Calculations on C$_{13}$H$_{14}$F$_{3}$NO$_{3}$ (space group #4) with r2SCAN+rVV10 yield an effective mass of holes in the a direction of 4.0 m0 and a hole effective mass along b of 7.8 m0.

With HSE06, we obtain for K$_{2}$NaMoO$_{4}$ (space group #82) a theoretical E$_{gap}$ of 2.23 eV.

Calculations on BaMgS2 (space group Pnma) with HSE06 yield a theoretical E$_{gap}$ of 3.32 eV.

With r2SCAN+rVV10, we obtain for Ba$_{7}$AuBi$_{2}$O$_{2}$ (space group #139) a total magnetic moment per atom of 0.00 Bohr magnetons per atom.

Calculations on La$_{4}$RuTe$_{3}$ (space group #13) with HSE06 yield a theoretical band gap including spin-orbit coupling of 0.00 eV.

With r²SCAN, we obtain for Y$_{5}$RhZn$_{4}$ (space group #123) an optical absorption per unit volume of a small spherical particle in water between 400 and 700 nm of 18 μm²/μm³ and an optical absorption per unit volume of a small spherical particle in water between 700 and 1350 nm of 7.4 μm²/μm³.

With HSE06, we obtain for MgMn$_{2}$(BO$_{3}$)$_{2}$ (space group #146) a theoretical lowest direct bandgap of 4.73 eV.

Calculations on Sc$_{2}$MnFeGe$_{2}$ (space group #72) with r²SCAN yield a maximum integrated spin magnetization within an atomic sphere of 3.56 μ_B.

Calculations on C$_{13}$H$_{11}$FeNO (space group #2) with r2SCAN+rVV10 yield a conduction-band effective mass of 8.90 m0.

With HSE06, we obtain for Sr$_{2}$MnFeO$_{6}$ (space group #225) a theoretical E$_{gap}$ of 0.00 eV.

With r²SCAN, we obtain for KPrPdO$_{3}$ (space group #12) a principal EFG component V$_{zz}$ at the K site of -0.92 ×10²¹ V/m², an asymmetry parameter of the electric field gradient at K of 0.18, a magnitude of C$_{Q}$(K) of 1.34 MHz and a highest pure quadrupole resonance frequency of potassium of 0.676 MHz.

Calculations on Ca3PdAl3Ge2 (space group P-62m) with r²SCAN yield a worst-axis ρ$_{0λ}$ of 29.7 ×10⁻¹⁶ Ω m².